We ran strained cells' levels (r2SCAN, without spin-orbit coupling) on Li6BeO4 (Cmcm) (temperature: 300, bands: hse06, carriers: holes, doping: 19) and found that its deformation potential E_def of the valence band is 2.5 eV. We ran r2SCAN on MgZnO2 (P4/mmm) (temperature: 300, carriers: holes, doping: 19) and found that its deformation potential E_def of the valence band is 1.7 eV, its ε∞ (AMSET input) is 3.9, its zero-frequency dielectric constant ε(0) given to AMSET is 15.5, its effective polar-mode energy Epo is 73 meV and its longitudinal elastic modulus (AMSET input) is 317 GPa. We ran strained cells' levels (r2SCAN, without spin-orbit coupling) on Pb2InTaO6 (R3) (temperature: 300, bands: hse06, carriers: holes, doping: 19) and found that its deformation potential E_def of the valence band is 1.9 eV. When Ca2O6Rb2Te (C2/m) is calculated with strained cells' levels (r2SCAN, without spin-orbit coupling), the deformation potential E_def of the valence band is 2.7 eV. We ran strained cells' levels (r2SCAN, without spin-orbit coupling) on Li4MgSeS2 (R-3m) (temperature: 300, bands: hse06, carriers: holes, doping: 19) and found that its deformation potential E_def of the valence band is 3.3 eV. We ran strained cells' levels (r2SCAN, without spin-orbit coupling) on GeInO6Sb (P42nm) (temperature: 300, bands: hse06, carriers: holes, doping: 19) and found that its deformation potential E_def of the valence band is 1.0 eV. When Cl6LiNb (R-3) (temperature: 900, bands: hse06, carriers: holes, doping: 19) is calculated with strained cells' levels (r2SCAN, without spin-orbit coupling), the deformation potential E_def of the valence band is 0.7 eV. We ran strained cells' levels (r2SCAN, without spin-orbit coupling) on ClISn (Pnma) (temperature: 300, bands: hse06, carriers: holes, doping: 19) and found that its deformation potential E_def of the valence band is 1.7 eV. We ran r2SCAN on Ba4Hf3PoO12 (I4/m) (temperature: 300, carriers: holes, doping: 19) and found that its deformation potential E_def of the valence band is 2.8 eV, its ε∞ (AMSET input) is 4.6, its zero-frequency dielectric constant ε(0) given to AMSET is 43.1, its effective polar-mode energy Epo is 64 meV and its longitudinal elastic modulus (AMSET input) is 275 GPa. We ran strained cells' levels (r2SCAN, without spin-orbit coupling) on Cl15Cs3Nb2 (P-1) (temperature: 300, bands: hse06, carriers: holes, doping: 19) and found that its deformation potential E_def of the valence band is 0.3 eV. We ran strained cells' levels (r2SCAN, without spin-orbit coupling) on AlH12InLa2 (R-3) (temperature: 300, bands: hse06, carriers: holes, doping: 19) and found that its deformation potential E_def of the valence band is 1.2 eV. When Ge2SeTe (P63mc) (temperature: 600, bands: hse06, carriers: holes, doping: 19) is calculated with strained cells' levels (r2SCAN, without spin-orbit coupling), the deformation potential E_def of the valence band is 4.6 eV. When pre-perovskite O3PbTi (temperature: 300, bands: hse06, carriers: holes, doping: 19) is calculated with strained cells' levels (r2SCAN, without spin-orbit coupling), the deformation potential E_def of the valence band is 0.6 eV. We ran strained cells' levels (r2SCAN, without spin-orbit coupling) on Al4Bi2O9 (Pbam) (temperature: 300, bands: hse06, carriers: holes, doping: 19) and found that its deformation potential E_def of the valence band is 1.0 eV. When Ga2GeI2 (I-4m2) (temperature: 300, bands: hse06, carriers: holes, doping: 19) is calculated with strained cells' levels (r2SCAN, without spin-orbit coupling), the deformation potential E_def of the valence band is 2.9 eV. When KN2Nb (Pna21) is calculated with strained cells' levels (r2SCAN, without spin-orbit coupling), the deformation potential E_def of the valence band is 3.0 eV. When Be4S5Zn (C2) is calculated with strained cells' levels (r2SCAN, without spin-orbit coupling), the deformation potential E_def of the valence band is 1.6 eV. When Bi2I2Mg (R-3m) (temperature: 300, bands: hse06, carriers: holes, doping: 19) is calculated with strained cells' levels (r2SCAN, without spin-orbit coupling), the deformation potential E_def of the valence band is 3.3 eV. We ran strained cells' levels (r2SCAN, without spin-orbit coupling) on Li2MgS2 (P-3m1) (temperature: 300, bands: hse06, carriers: holes, doping: 19) and found that its deformation potential E_def of the valence band is 3.0 eV. When Pd3Rb2S4 (Fddd) is calculated with strained cells' levels (r2SCAN, without spin-orbit coupling), the deformation potential E_def of the valence band is 1.2 eV. When PdGeS3 (C2/m) (temperature: 300, bands: hse06, carriers: holes, doping: 19) is calculated with strained cells' levels (r2SCAN, without spin-orbit coupling), the deformation potential E_def of the valence band is 1.1 eV. We ran strained cells' levels (r2SCAN, without spin-orbit coupling) on antiperovskite Sr3SbN (Pm-3m) (temperature: 300, bands: hse06, carriers: holes, doping: 19) and found that its deformation potential E_def of the valence band is 2.8 eV. We ran strained cells' levels (r2SCAN, without spin-orbit coupling) on CaH6LaRe (F-43m) (temperature: 300, bands: hse06, carriers: holes, doping: 19) and found that its deformation potential E_def of the valence band is 0.5 eV. When Cu2Mg2Se3 (R-3m) (temperature: 300, bands: hse06, carriers: holes, doping: 19) is calculated with strained cells' levels (r2SCAN, without spin-orbit coupling), the deformation potential E_def of the valence band is 1.2 eV.